{"compound": "(110)-oriented ScZrRh2 surface", "space_group": "Fm-3m, #225", "system": "4.6 Å film", "method": "r2SCAN", "⟨dNN⟩ [Å]": 2.629, "distance between the top and bottom atomic planes of the slab [Å]": 2.498, "closest atom–atom distance [Å]": 2.606}
{"compound": "(101)-oriented SrNi4In2 surface", "space_group": "I4/mcm, #140", "system": "8.3 Å film", "method": "vdW-DF-cx", "density of states within about 0.2 eV of the Fermi energy [states/eV per atom]": 0.864}
{"compound": "ScIn3S6", "space_group": "P21/m", "system": "Y substituting for Sc, 1 in 4", "method": "HSE06", "calculated widest band gap in the vicinity of the Fermi level [eV]": 2.050, "calculated HOMO-LUMO energy gap ΔEHL [eV]": 2.050}
{"compound": "La2InGe2", "space_group": "P4/mbm, #127", "method": "PBEsol", "density of states within about 0.4 eV of the Fermi energy [states/eV per atom]": 0.475}
{"compound": "MgLa2Ni3Sb4", "space_group": "P-4m2, #115", "system": "neutral vacancy on the Ni sublattice (5-fold site), 30-atom cell", "method": "PBEsol", "density of states within about 0.4 eV of the Fermi energy [states/eV per atom]": 0.395}
{"compound": "Rb2TeAt6", "space_group": "I4/m", "method": "r²SCAN+SOC", "remark": "doubtful: it includes the strain energy of another functional's geometry", "formation energy from the elements [eV/atom]": -0.68}
{"compound": "V8Ga4BC3", "space_group": "R3m", "method": "MS-B86bl", "density of states within about 0.4 eV of the Fermi energy [states/eV per atom]": 0.515}
{"compound": "(001)-oriented Ti4CSb2 surface", "space_group": "I4/mmm, #139", "system": "21.0 Å film", "method": "LDA", "remark": "doubtful: it includes the strain energy of another functional's geometry", "surface energy σ [J/m2]": 0.87}